{"compound": "LaCoAs2", "space_group": "I4/mmm, #139", "method": "r2SCAN", "cell parameter a [Å]": 4.053, "cell length c [Å]": 19.84}
{"compound": "Pd5Se", "space_group": "C2/m, #12", "system": "(010) slab, 10.8 Å film", "method": "HISS", "WF [eV]": 5.18}
{"compound": "ScInGa2N4", "space_group": "C2/m", "system": "(010) surface, 4.7 Å film", "method": "HSE03", "calculated electronic band gap [eV]": 0.00}
{"compound": "TiS2", "space_group": "C2/m, #12", "system": "two-dimensional structure, 3 layers", "method": "LDA", "energy of cleavage [J/m^2]": 0.31}
{"compound": "TaPt8", "space_group": "I4/mmm, #139", "system": "(001) slab, 7.8 Å film", "method": "HSE06", "remark": "doubtful: it includes the strain energy of another functional's geometry", "E_surf [J/m^2]": 2.36}
{"compound": "Y3SeS2", "space_group": "P-3m1, #164", "system": "neutral sulfur self-interstitial (S(i)), 24-atom cell", "method": "PBEsol", "average DOS within approximately ±0.4 eV of the Fermi level [states/eV per atom]": 0.411}
{"compound": "RaSr2S3", "space_group": "P-3m1, #164", "method": "PET-MAD-S 1.6 (machine-learned potential)", "ΔEf [eV atom⁻¹]": -2.41}
{"compound": "Fe2Pt3", "space_group": "Fdd2, #43", "system": "(010) slab, 9.7 Å film", "method": "PBEsol+DMFT", "remark": "doubtful: the cells may differ in a second way, such as a distortion that only some of them made, so their differences needn't come from the stated change", "largest long-lived d-shell local moment in the paramagnetic state [μB]": 2.924, "largest instantaneous d-shell magnetic moment [μB]": 3.039}
{"compound": "Ir2PdSn4", "space_group": "R-3m, #166", "method": "SevenNet-l3i5 (machine-learned potential)", "elastic stiffness coefficient c44 [GPa]": 23.09, "νH": 0.402, "longitudinal wave velocity of the polycrystalline aggregate [km s⁻¹]": 3.450, "polycrystalline transverse sound velocity [km s⁻¹]": 1.396, "ΘD (elastic) [K]": 169.9}
{"compound": "ordered NbPd2In0.5Ga0.5", "space_group": "Pmmm, #47", "system": "zinc dopant on a palladium site (Zn(Pd)), 1 in 16", "method": "r2SCAN", "substitutional energy [eV]": 0.87}
{"compound": "NiCu4Al2", "space_group": "Cm, #8", "system": "(010) slab, 5.4 Å film", "method": "HSE06", "remark": "doubtful", "average DOS within approximately ±0.2 eV of the Fermi level [states/eV per atom]": 0.233}
{"compound": "Ni4ZnO5", "space_group": "Immm, #71", "system": "(001) slab, 7.3 Å film", "method": "PET-OMat-S (machine-learned potential)", "remark": "not the ground state", "E_surf [J/m^2]": 1.98}
{"compound": "HfTiCu", "space_group": "P4/nmm, #129", "system": "(001) slab, 10.6 Å film", "method": "HSE06", "remark": "doubtful: it includes the strain energy of another functional's geometry", "E_surf [J/m^2]": 2.73}
{"compound": "Li4SrAs2", "space_group": "R-3m, #166", "system": "(11-20) slab, 6.6 Å film", "method": "PET-OMAD-S+D3(BJ) (machine-learned potential)", "E_surf [J/m^2]": 1.23}
{"compound": "Li2RuSnO6", "space_group": "Pnn2, #34", "system": "(100) slab, 9.8 Å film", "method": "HSE06", "calculated electronic band gap [eV]": 1.13}
{"compound": "Mg2Al4Ti2SO11", "space_group": "P1, #1", "system": "far pair", "method": "SevenNet-l3i5 (machine-learned potential)", "E_int of the pair (< 0 for attraction) [eV]": -0.111}
{"compound": "YBiO2I2", "space_group": "P4mm, #99", "system": "two-dimensional structure, 1 layer", "method": "LDA", "energy of cleavage [J/m^2]": 0.17}
{"compound": "CoGeTe", "space_group": "Pbca", "method": "r2SCAN", "ΔEf [eV atom⁻¹]": -0.13}
{"compound": "ordered MoVS2.5Te1.5", "space_group": "P3m1, #156", "system": "neutral vanadium-on-molybdenum antisite (next to 6 Te), 36-atom cell", "method": "HSE06", "average DOS within approximately ±0.4 eV of the Fermi level [states/eV per atom]": 0.157, "spin polarisation near the Fermi level [%]": -9.07, "net spin magnetic moment per cell [μB]": 7.513, "largest on-site spin moment [μB]": 1.449}
{"compound": "GdCu2Ge2", "space_group": "I4/mmm, #139", "system": "(100) slab, 6.0 Å film", "method": "r2SCAN", "remark": "doubtful: it includes the strain energy of another functional's geometry", "E_surf [J/m^2]": 1.52}
{"compound": "LaRhPd2Al4", "space_group": "R-3m", "system": "neutral Pd-on-Rh antisite, 32-atom cell, from the pure elements", "method": "WC", "remark": "doubtful: it includes the strain energy of another functional's geometry", "defect formation energy [eV]": 0.33}
{"compound": "Ba3VO5", "space_group": "I4/mcm", "method": "r2SCAN", "largest on-site spin moment [μB]": 0.758}
{"compound": "CuInS2", "system": "thin film exposing the (010) face, about 8 Å thick (on the ordered crystal's own axes)", "method": "BLYP", "EA [eV]": 4.18}
{"compound": "Ac2ZnMnO6", "space_group": "C2/m, #12", "system": "neutral manganese-on-actinium antisite (Mn(Ac)), 30-atom cell", "method": "r2SCAN+rVV10", "net spin magnetic moment per cell [μB]": 13, "largest on-site spin moment [μB]": 3.472}
{"compound": "NaGaSi", "space_group": "P63/mmc, #194", "system": "(11-20) slab, 8.2 Å film", "method": "HSE06", "ionization potential (IP) [eV]": 4.28}
{"compound": "ordered In0.5GaAl0.5PN", "space_group": "P2, #3", "method": "TPSS", "average DOS within approximately ±0.4 eV of the Fermi level [states/eV per atom]": 0.083}
{"compound": "Zr2In9", "space_group": "P-3m1, #164", "method": "vdW-DF2", "average DOS within approximately ±0.4 eV of the Fermi level [states/eV per atom]": 0.456}
{"compound": "AuZn2Ga", "space_group": "P4/mmm, #123", "method": "PET-MAD-S 1.6 (machine-learned potential)", "lowest optical-branch frequency at the BZ center (negative for an imaginary mode) [cm⁻¹]": 53.26}
{"compound": "Sr2Cu", "space_group": "I4/mcm", "system": "(101) surface, 7.7 Å film", "method": "r2SCAN", "mean nearest-neighbour distance [Å]": 2.910, "film thickness (nucleus to nucleus) [Å]": 6.067, "shortest nearest-neighbor distance [Å]": 2.572}
{"compound": "BaSrSi", "space_group": "F-43m, #216", "method": "PBEsol", "longitudinal wave velocity of the polycrystalline aggregate [km s⁻¹]": 3.393, "polycrystalline transverse sound velocity [km s⁻¹]": 1.841, "ΘD (elastic) [K]": 181.4}
{"compound": "Ba2HfSe4", "space_group": "P21/m, #11", "system": "neutral hafnium vacancy defect (v(Hf)), 28-atom cell, from the pure elements", "method": "PBEsol", "defect formation energy [eV]": 5.16}
{"compound": "SrMg5In2", "space_group": "Immm, #71", "system": "(010) slab, 8.7 Å film", "method": "PET-OMat-S (machine-learned potential)", "E_surf [J/m^2]": 0.52}